a-SiO<sub>2</sub> (4.1 OH/nm²), surface O atom (bonded to Si, and to C of the adsorbate; 0.4 Å below the adsorbate-free surface's top heavy atom) beside reacted CF2 (inserted into a surface Si-O bond), 0.69 nm⁻² coverage; HSE06 ΔSCF on r2SCAN+rVV10 geometries (remark: its lab check passed, but had no case like this; one small patch, and a learned potential made the glass; the surface is metastable, as it has a lower form; other products may be lower); core-level O 1s binding energy (from the vacuum level of the adsorbate-free surface, calibrated to one measured line): 538.72 eV; core-level O 1s binding-energy shift (relative to the substrate's own line): 0.55 eV